Computed values

Compound, Symmetry, Case, Theory, Result
tetragonal LaMgSn₂, I4̄2m, -, vdW-DF2, density of states within about 0.4 eV of the Fermi energy 0.344 states/eV per atom
orthorhombic NbO₈TiW, Amm2, -, LDA, density of states within about 0.4 eV of the Fermi energy 0.521 states/eV per atom; largest atomic spin magnetic moment 0.000 Bohr magnetons
Sc10Ge4N3, I4/mmm, -, r2SCAN, density of states within about 0.4 eV of the Fermi energy 0.585 states/eV per atom
orthorhombic Ba₂Ga₄Pd₃Sn, C222, "Al substituting for Ga (Al_Ga) (site 1 of 3), sublattice concentration 1/12", PBEsol, density of states within about 0.4 eV of the Fermi energy 0.537 states/eV per atom